{"compound": "amorphous InGaZnO4 (cooled at 3 K/ps)", "system": "H atom (of a hydroxyl; nearest O at 1.004 and 1.67 Å; its O has Ga at 1.84 Å (which has 4 O), In at 2.12 Å (5 O)) at interstitial H (charge +1; as a hydroxyl; nearest metals Ga at 2.4 Å, In at 2.6 Å, Zn at 2.7 Å, Zn at 2.7 Å and Ga at 2.9 Å)", "method": "HSE06 on r2SCAN geometries", "remark": "such values missed their lab check, which had only other elements; a learned potential made the glass", "quadrupole coupling C_Q of ²H [MHz]": 0.185, "field-gradient asymmetry η": 0.11}